| Compound | Symmetry | Case | Functional | Remark | Surface energy [J/m^2] |
|---|---|---|---|---|---|
| PtTe5 (100) surface | P2/m | 15.3 Å thick layer | HISS | doubtful: it includes the strain energy of another functional's geometry | 0.28 |
| Sr4ZnIn3 | P4/mmm | (110) surface, 13.9 Å film | HSE06 | doubtful: it includes the strain energy of another functional's geometry | 0.53 |
| AgNbZr2 (110) surface | P4/mmm | 4.8 Å thick layer | LDA | doubtful: it includes the strain energy of another functional's geometry | 1.91 |
| K5H4F | Immm | (100) surface, 7.8 Å film | HSE06 | - | 0.32 |